1. neutral K atom interacting with a neutral Kr atom in vacuum, most stable electronic state found, E = 0 for the dissociated atoms: scalar-relativistic Hartree-Fock (remark: not checked against measurements) interaction energy at a separation of 2 Å 6.582 eV, interaction energy at a separation of 2.2 Å 3.502 eV, interaction energy at a separation of 2.4 Å 1.870 eV, interaction energy at a separation of 2.6 Å 1.019 eV, interaction energy at a separation of 2.8 Å 0.580 eV, interaction energy at a separation of 3 Å 0.353 eV
2. neutral Lu atom interacting with a neutral Au atom in vacuum, most stable electronic state found, E = 0 for the dissociated atoms: scalar-relativistic r2SCAN (remark: not checked against measurements) interaction energy at a separation of 0.45 Å 7437.5 eV, interaction energy at a separation of 0.5 Å 5233.1 eV, interaction energy at a separation of 0.6 Å 2648.4 eV, interaction energy at a separation of 0.7 Å 1442.6 eV, interaction energy at a separation of 0.8 Å 821.1 eV, interaction energy at a separation of 0.9 Å 481.2 eV
3. neutral Sc atom interacting with a neutral Nb atom in vacuum, most stable electronic state found, E = 0 for the dissociated atoms: scalar-relativistic r2SCAN (remark: not checked against measurements) interaction energy at a separation of 0.6 Å 860.8 eV, interaction energy at a separation of 0.7 Å 517.1 eV, interaction energy at a separation of 0.8 Å 308.8 eV, interaction energy at a separation of 0.9 Å 186.3 eV, interaction energy at a separation of 1 Å 116.7 eV, interaction energy at a separation of 1.1 Å 73.14 eV
4. an isolated pair of neutral S and Ca atoms, lowest electronic state found, relative to the separate atoms: scalar-relativistic r2SCAN (remark: not checked against measurements) interaction energy at a separation of 1.6 Å 4.805 eV, interaction energy at a separation of 1.8 Å -0.636 eV, interaction energy at a separation of 2 Å -3.179 eV
5. neutral Na atom interacting with a neutral Cs atom in vacuum, most stable electronic state found, E = 0 for the dissociated atoms: scalar-relativistic CCSD(T) (remark: not checked against measurements) interaction energy at a separation of 0.2 Å 10577.8 eV, interaction energy at a separation of 0.25 Å 6525.5 eV, interaction energy at a separation of 0.3 Å 4344.7 eV, interaction energy at a separation of 0.4 Å 2145.4 eV, interaction energy at a separation of 0.45 Å 1553.8 eV, interaction energy at a separation of 0.5 Å 1155.2 eV
6. neutral V atom interacting with a neutral Ge atom in vacuum, most stable electronic state found, E = 0 for the dissociated atoms: scalar-relativistic r2SCAN (remark: not checked against measurements) interaction energy at a separation of 0.25 Å 7938.0 eV, interaction energy at a separation of 0.3 Å 5151.7 eV, interaction energy at a separation of 0.35 Å 3538.5 eV, interaction energy at a separation of 0.4 Å 2507.6 eV, interaction energy at a separation of 0.45 Å 1739.4 eV, interaction energy at a separation of 0.5 Å 1232.2 eV
7. an isolated pair of neutral Cu and Zr atoms, lowest electronic state found, relative to the separate atoms: scalar-relativistic LDA (remark: not checked against measurements) interaction energy at a separation of 1.2 Å 42.32 eV, interaction energy at a separation of 1.3 Å 25.57 eV, interaction energy at a separation of 1.4 Å 15.09 eV, interaction energy at a separation of 1.5 Å 8.523 eV, interaction energy at a separation of 1.6 Å 4.392 eV, interaction energy at a separation of 1.8 Å 0.007 eV
8. an isolated pair of neutral Ne and K atoms, lowest electronic state found, relative to the separate atoms: scalar-relativistic Hartree-Fock (remark: not checked against measurements) interaction energy at a separation of 0.9 Å 71.54 eV, interaction energy at a separation of 1 Å 50.49 eV, interaction energy at a separation of 1.1 Å 36.73 eV, interaction energy at a separation of 1.2 Å 26.66 eV, interaction energy at a separation of 1.3 Å 18.95 eV, interaction energy at a separation of 1.4 Å 13.17 eV
9. neutral Br atom interacting with a neutral Sb atom in vacuum, most stable electronic state found, E = 0 for the dissociated atoms: scalar-relativistic ωB97M-V (remark: not checked against measurements) interaction energy at a separation of 1.3 Å 62.39 eV, interaction energy at a separation of 1.4 Å 41.61 eV, interaction energy at a separation of 1.5 Å 27.20 eV, interaction energy at a separation of 1.6 Å 17.18 eV, interaction energy at a separation of 1.8 Å 5.532 eV, interaction energy at a separation of 2 Å 0.216 eV
10. neutral Ti atom interacting with a neutral Ru atom in vacuum, most stable electronic state found, E = 0 for the dissociated atoms: scalar-relativistic MP2 (remark: not checked against measurements) interaction energy at a separation of 0.7 Å 523.9 eV, interaction energy at a separation of 0.8 Å 291.7 eV, interaction energy at a separation of 0.9 Å 165.4 eV, interaction energy at a separation of 1 Å 94.31 eV, interaction energy at a separation of 1.1 Å 52.27 eV
11. neutral Ca atom interacting with a neutral Cs atom in vacuum, most stable electronic state found, E = 0 for the dissociated atoms: scalar-relativistic Hartree-Fock (remark: not checked against measurements) interaction energy at a separation of 0.6 Å 1070.2 eV, interaction energy at a separation of 0.7 Å 650.7 eV, interaction energy at a separation of 0.8 Å 425.5 eV, interaction energy at a separation of 0.9 Å 292.5 eV, interaction energy at a separation of 1 Å 204.8 eV, interaction energy at a separation of 1.1 Å 143.0 eV
12. an isolated pair of neutral Pt and Au atoms, lowest electronic state found, relative to the separate atoms: scalar-relativistic MP2 (remark: not checked against measurements; lacks spin-orbit coupling, which matters here) interaction energy at a separation of 1.2 Å 139.5 eV, interaction energy at a separation of 1.3 Å 89.37 eV, interaction energy at a separation of 1.4 Å 56.33 eV, interaction energy at a separation of 1.5 Å 34.93 eV, interaction energy at a separation of 1.6 Å 21.22 eV, interaction energy at a separation of 1.8 Å 6.307 eV
13. neutral Al atom interacting with a neutral Ga atom in vacuum, most stable electronic state found, E = 0 for the dissociated atoms: scalar-relativistic CCSD(T) (remark: not checked against measurements) interaction energy at a separation of 1.1 Å 41.87 eV, interaction energy at a separation of 1.2 Å 28.43 eV, interaction energy at a separation of 1.3 Å 19.50 eV, interaction energy at a separation of 1.4 Å 13.30 eV, interaction energy at a separation of 1.5 Å 8.885 eV, interaction energy at a separation of 1.6 Å 5.637 eV
14. neutral P atom interacting with a neutral Ca atom in vacuum, most stable electronic state found, E = 0 for the dissociated atoms: scalar-relativistic r2SCAN (remark: not checked against measurements) interaction energy at a separation of 1.6 Å 5.994 eV, interaction energy at a separation of 1.8 Å 1.741 eV, interaction energy at a separation of 2 Å -0.356 eV, interaction energy at a separation of 2.2 Å -1.206 eV
15. neutral Sb atom interacting with a neutral La atom in vacuum, most stable electronic state found, E = 0 for the dissociated atoms: scalar-relativistic Hartree-Fock (remark: not checked against measurements) interaction energy at a separation of 0.35 Å 10271.2 eV, interaction energy at a separation of 0.4 Å 7160.8 eV, interaction energy at a separation of 0.45 Å 5128.2 eV, interaction energy at a separation of 0.5 Å 3760.5 eV, interaction energy at a separation of 0.6 Å 2075.0 eV, interaction energy at a separation of 0.7 Å 1249.7 eV
16. an isolated pair of neutral Rb and Lu atoms, lowest electronic state found, relative to the separate atoms: scalar-relativistic PBE0 (remark: not checked against measurements) interaction energy at a separation of 2.4 Å 1.842 eV, interaction energy at a separation of 2.6 Å 0.979 eV, interaction energy at a separation of 2.8 Å 0.475 eV, interaction energy at a separation of 3 Å 0.190 eV, interaction energy at a separation of 3.25 Å 0.038 eV